Within r2SCAN with semicore states, an O atom (bonded to 3 In and 1 Ga at 1.84 to 2.40 Å) in a-InGaZnO (In:Ga:Zn = 2:2:1) (quenched sample no. 3, free of defects) (remark: such values missed their lab check; a learned potential made the glass) is found to have an electric quadrupole coupling constant C_Q of the O-17 nucleus of 1.01 MHz. the gas-phase dissociative electron attachment e⁻ + ZrCl4(CO) → ZrCl3(CO) + Cl⁻ was studied in PBE0-D3(BJ)//ωB97X-D3(BJ) (remark: not checked against measurements), where its thermochemical onset at 0 K equals 0.80 eV. Within r2SCAN-D4//ωB97X-D3(BJ), the gas-phase dissociative electron attachment e⁻ + SnCpCl3 → SnCl3⁻ + Cp (remark: not checked against measurements) is found to have a thermochemical onset at 0 K of -1.99 eV. Within CCSD(T)//ωB97X-D3(BJ), the gas-phase insertion MoF5 + SiH2 → Mo(SiH2F)F4 (remark: the same calculation in ωB97M-V missed its lab check on transition metals' reaction enthalpies) is found to have an enthalpy change from reactants to products at 298 K of -286.7 kJ/mol. Ni3Sn-type CdMg<sub>3</sub> (r²SCAN geometry) was studied in r2SCAN + SOC + Boltzmann transport with a constant mean free path (remark: the same calculation in r2SCAN missed its lab check), where its weak-field ordinary Hall coefficient at 295 K with the magnetic field along the a axis equals 1.86 ×10⁻¹⁰ m³/C, its ordinary Hall coefficient R<sub>0</sub> in the low-field limit (T = 295 K, H ∥ c, negative for electrons) equals 2.45 ×10⁻¹⁰ m³/C and its direction-averaged ordinary low-field Hall coefficient R<sub>H</sub> at 295 K (negative for electrons) equals 2.06 ×10⁻¹⁰ m³/C. a regular Si-O bond near the interface of amorphous SiO2 on amorphous InGaZnO4 (model 2) (0.8 Å into the amorphous SiO2 from interface 2, total charge 0, reaction: Si-O + H2O → Si-OH + H-O) was studied in r2SCAN+rVV10 + transition-state theory with a kT/h prefactor (remark: one path at one site in one model; an end point may not be fully relaxed; more than one step, with one saddle converged; not checked against measurements), where its common logarithm of the forward rate coefficient in s⁻¹, with zero-point correction, at 125 °C equals -0.8 and its common logarithm of the forward rate coefficient in s⁻¹, with zero-point correction, at 400 °C equals 5.0. cubic CdAu<sub>3</sub> (Pm-3m) (monocrystalline with (111) top facet, current flow along [10-1], zero surface specularity) was studied in r2SCAN + a Boltzmann size-effect model (remark: not checked against measurements; its bulk resistivity comes from a calculation that missed its lab check), where its electrical resistivity at T = 295 K for a square cross-section interconnect line with 5 nm width equals 22.3 uOhm cm, its electrical resistivity at T = 295 K for a square cross-section interconnect line with 10 nm width equals 14.3 uOhm cm and its electrical resistivity at T = 295 K for a square cross-section interconnect line with 20 nm width equals 10.2 uOhm cm. Within DFT (r2SCAN), an O vacancy (charge +1; the missing O was bonded to 1 Ga and 2 Zn; nearest metals Ga at 1.8 Å, Zn at 1.8 Å, Zn at 1.8 Å, Zn at 3.1 Å and Zn at 3.4 Å) in amorphous Ga-Zn oxide (Ga:Zn = 1:5) (remark: not checked against measurements; a learned potential made the glass; this form is never the stable one in HSE06) is found to have a standard deviation of the complete electron paramagnetic resonance line shape from hyperfine coupling to indium, gallium and hydrogen nuclei of 40.2 mT, an rms width of the whole ESR spectrum from In, Ga and H hyperfine coupling with the dominant nucleus omitted of 5.2 mT and a participation ratio (PR) of the spin density as a fraction of a roughly 150-atom cell of 0.081. ZnO:Ti (P63mc, [Ti] = 1.2×10²¹ cm⁻³, 2.78% of Zn sites) (periodically repeated neutral dopants, lattice constants fixed at the undoped r2SCAN values, no SOC) was studied in TASK on r2SCAN geometries (remark: not checked against measurements; dopant states pin the Fermi level, so the carrier count is an estimate), where its Ti share of the CB edge equals 0.8 % and its difference in conduction band edge energy between spin channels (minority minus majority) equals 0.013 eV. Within PBEsol + Boltzmann transport with a constant mean free path, CrB-type VB (at the r2SCAN equilibrium geometry, lattice constants ordered c < a < b) (remark: not checked against measurements) is found to have a transverse ordinary magnetoresistance Δρ/ρ<sub>0</sub> (three-axis mean, B × mean free path = 100 T·nm) of 1.3 %, a transverse ordinary magnetoresistance Δρ/ρ<sub>0</sub> (three-axis mean, B × mean free path = 1000 T·nm) of 45 %, a relative resistivity change from orbital motion in a longitudinal magnetic field, averaged over three axes at Bℓ = 100 T nm of 0.90 % and a relative resistivity change from orbital motion in a longitudinal magnetic field, averaged over three axes at Bℓ = 1000 T nm of 30 %. Within hybrid DFT (HSE06), Cu incorporated on the In sublattice in cubic In<sub>2</sub>O<sub>3</sub> (charge +1, spin 3/2, on the In site with 6 O at a mean 2.18 Å, about C1 symmetry, nucleus: O with 1 Cu at 2.07 Å and 3 In at 2.18 to 2.26 Å, 2.07 Å from the atom with the most spin) (remark: the ground state is unsure) is found to have a PAW-sphere p spin population of the atom of 0.199 electrons. the gas-phase reaction Bi(NHtBu)3 → Bi(NH2)(NHtBu)2 + Me2C=CH2 was studied in ωB97M-V//PBE0-D3(BJ) (remark: not checked against measurements), where its enthalpy of activation, ΔH‡, at T = 298 K for one step equals 270.3 kJ/mol, its Gibbs activation energy of the one-step reaction at 298 K and 1 bar equals 268 kJ/mol, its Gibbs activation energy of the one-step reaction at 500 K and 1 bar equals 266 kJ/mol and its Gibbs activation energy of the one-step reaction at 700 K and 1 bar equals 264 kJ/mol.